Computed values

At the vdW-DF level, PtRh (I41/amd, #141) (remark: without LO-TO splitting) shows a highest-frequency Γ mode without LO–TO splitting of 192 1/cm.
At the HSE06 level, K2Na2PbO4 (C2/m) shows a calculated Eg of 2.3 eV.
At the HSE06 level, O3SiZn (Amm2, #38) shows an E_f of -2.3 eV per atom. In the lab, O3SiZn (phase not stated) shows a formation enthalpy of -1262 kJ/mol.
According to PBEsol, Cl6Cs2IrNa (Fm-3m, #225) (+1.6% uniaxial strain along [110], other dimensions held) has a static εr of 7.